Simulation summary

According to r2SCAN, Cl3 Cs3 Mo5 S10 (P21) has a ρ of 3.66 g/cm3, an E_hull (compound itself excluded from the hull) of 39 meV/atom and an E_coh of 4.33 eV/atom.

At the r2SCAN level, Ba4 Rh5 Zn3 (Amm2) shows a ρ of 8.19 g/cm3, an E_hull (compound itself excluded from the hull) of 110 meV/atom, an E_coh of 3.56 eV/atom and a density of states at the Fermi energy of 0.41 per eV per atom.

At the r2SCAN level, Ni1 P1 V4 (I422) shows a ρ of 6.52 g/cm3, an E_coh of 4.97 eV/atom and a density of states at the Fermi energy of 0.828 per eV per atom.

According to r2SCAN, K2 O6 Ru1 Sb1 (R-3) has a ρ of 4.40 g/cm3, an E_hull (compound itself excluded from the hull) of 10 meV/atom and an E_coh of 4.35 eV/atom.

According to r2SCAN, Ca2 Fe1 O6 Tc1 (P21/c) has a ρ of 4.88 g/cm3, an E_hull (compound itself excluded from the hull) of 25 meV/atom, an E_coh of 5.58 eV/atom and a density of states at the Fermi energy of 0.09 per eV per atom.

At the r2SCAN level, Rb2K2OsO4 (C2/m) shows a ρ of 4.63 g/cm3 and an E_coh of 3.96 eV/atom.

According to r2SCAN+rVV10, At1 I1 Te1 (Fmm2) has a ρ of 6.32 g/cm3 and a density of states at the Fermi energy of 0.121 per eV per atom.

At the r2SCAN level, LuTiO3 (R32) (no spin) shows a ρ of 7.51 g/cm3 and an E_coh of 6.87 eV/atom.

At the r2SCAN level, Li2BeGeO4 (Pmn21) shows a ρ of 3.59 g/cm3 and an E_coh of 5.12 eV/atom.

At the r2SCAN+U level, Co2 Na3 O5 (P21/m) shows a ρ of 4.53 g/cm3.

According to r2SCAN, Mn1 O6 Os1 Sr2 (P4/m) has a ρ of 7.18 g/cm3, an E_hull (compound itself excluded from the hull) of 9 meV/atom, an E_coh of 5.51 eV/atom and a density of states at the Fermi energy of 0.11 per eV per atom.

At the r2SCAN+U level, Ca1 F5 Ni1 (C2/c) shows a ρ of 3.37 g/cm3.